DFT results

Task: estimate the DFT-r2SCAN result for O interstitial migration in Ni2Al3 (P-3m1) (remark: not checked against measurements; a lower path may have been missed; reaching this path from the most stable site may cost more).
Answer: classical (001) in-plane migration barrier (no ZPE) 0.88 eV and ZPE-corrected diffusion barrier in the (001) plane 0.87 eV

Q: What does PBEsol on rescaled r2SCAN geometries give for H interstitial migration in TiAlN2 (I4_1/amd) (remark: not checked against measurements; by separate channels that join only at a higher energy)?
A: The classical (001) in-plane migration barrier (no ZPE) is 0.24 eV and the diffusion barrier in the (001) plane with r2SCAN zero-point correction is 0.15 eV.

Q: What does DFT-r2SCAN give for N interstitial migration in Ru2Al3 (I4/mmm) (remark: not checked against measurements; reaching this path from the most stable site may cost more)?
A: The classical (001) in-plane migration barrier (no ZPE) is 1.38 eV and the ZPE-corrected diffusion barrier in the (001) plane is 1.35 eV.

Task: estimate the RPBE on rescaled r2SCAN geometries result for H interstitial migration in TiAl (P4/mmm) (remark: not checked against measurements; run without spin, though r2SCAN would give the crystal moments).
Answer: classical (001) in-plane migration barrier (no ZPE) 0.46 eV and diffusion barrier in the (001) plane with r2SCAN zero-point correction 0.50 eV

Task: estimate the r2SCAN+rVV10 on rescaled r2SCAN geometries result for B interstitial migration in TiSi2 (Fddd) (with a the shortest axis and c the longest) (remark: not checked against measurements; by separate channels that join only at a higher energy).
Answer: classical (001) in-plane migration barrier (no ZPE) 1.73 eV and diffusion barrier in the (001) plane with r2SCAN zero-point correction 1.69 eV

Task: estimate the RPBE on rescaled r2SCAN geometries result for C interstitial migration in TiAl3 (I4/mmm) (remark: not checked against measurements).
Answer: classical (001) in-plane migration barrier (no ZPE) 2.02 eV and diffusion barrier in the (001) plane with r2SCAN zero-point correction 1.98 eV

Q: What does RPBE on rescaled r2SCAN geometries give for P interstitial migration in NiSi (Pnma) (at rest P takes a site of Ni and pushes that atom out) (remark: not checked against measurements; reaching this path from the most stable site may cost more)?
A: The classical (001) in-plane migration barrier (no ZPE) is 1.63 eV and the diffusion barrier in the (001) plane with r2SCAN zero-point correction is 1.62 eV.

Task: estimate the DFT-r2SCAN result for H migration by the interstitial mechanism in W2C (P-31m) (remark: not checked against measurements; reaching this path from the most stable site may cost more).
Answer: classical (001) in-plane migration barrier (no ZPE) 0.33 eV and ZPE-corrected diffusion barrier in the (001) plane 0.43 eV

Q: What does RPBE on rescaled r2SCAN geometries give for H interstitial migration in Ti2AlN (P6_3/mmc) (remark: not checked against measurements)?
A: The classical (001) in-plane migration barrier (no ZPE) is 0.36 eV and the diffusion barrier in the (001) plane with r2SCAN zero-point correction is 0.37 eV.

Task: estimate the DFT-r2SCAN result for H interstitial migration in Ta2C (P-3m1) (remark: not checked against measurements).
Answer: classical (001) in-plane migration barrier (no ZPE) 0.47 eV and ZPE-corrected diffusion barrier in the (001) plane 0.44 eV

Q: What does PBEsol on rescaled r2SCAN geometries give for B interstitial migration in TaN (P-6m2) (at rest B takes a site of N and pushes that atom out) (remark: not checked against measurements; the path seems to pass a lower site, so the real barrier is higher; reaching this path from the most stable site may cost more)?
A: The classical (001) in-plane migration barrier (no ZPE) is 0.65 eV and the diffusion barrier in the (001) plane with r2SCAN zero-point correction is 0.61 eV.

Task: estimate the r2SCAN+rVV10 on rescaled r2SCAN geometries result for B interstitial migration in Ti2AlC (P6_3/mmc) (remark: not checked against measurements).
Answer: classical (001) in-plane migration barrier (no ZPE) 1.12 eV and diffusion barrier in the (001) plane with r2SCAN zero-point correction 1.11 eV